compound; space group; system; method; result; lab value
TeAsCl; P6₃mc; +1.2% uniaxial strain along [1-100]; LDA+SOC; calculated smallest direct gap 0.934 eV; -
Ru5Pt; P-62m; -; HSE06; formation energy 0.01 eV/atom; -
AlInN₂; R3m; -; LDA; calculated smallest direct gap 0.868 eV; Al0.5In0.5N (alloy, wurtzite, P63mc): optical gap = 2.56 eV (film, sputtered on sapphire, degenerate n-type 10^20-10^21 cm-3, Burstein-Moss shifted)
Ge₃P₄; P4̄3m; on the lattice of Si3P4; PBEsol; density of states within about 0.2 eV of the Fermi level 0.131 states/eV per atom; -